DFT results

PBE predicts that Ca₂HfRuO₆ (space group C2/m, No. 12) has a computed VBM–CBM gap of 0.00 eV. PBE+D3(BJ) gives tungsten molybdenum vanadium sulfide (W$_{2}$MoVS$_{8}$) (space group Pmm2) (-3% biaxial (010) strain at constant perpendicular cell length) a computed VBM–CBM gap of 0.00 eV. PBE+D3(BJ) predicts that indium aluminum arsenide (In$_{2}$AlAs$_{3}$) (space group P3m1) (constrained to the In$_{2}$GaAs$_{3}$ lattice) (remark: doubtful: the gap is so narrow that the bands may be crossed or inverted) has a computed VBM–CBM gap of 0.11 eV. HSE06@PBE predicts that AlGa$_{3}$P$_{3}$As (space group Cm) ((001) biaxial strain, ε = +2.4%) has a computed VBM–CBM gap of 1.89 eV.